Computed values

PBE+U predicts that LiCr2O4 [P21/c] has an average volume per atom of 9.8 Å³ per atom. r2SCAN+U gives CdFeF4 [I41/a] a total magnetic moment per atom of 0.00 μ_B/atom.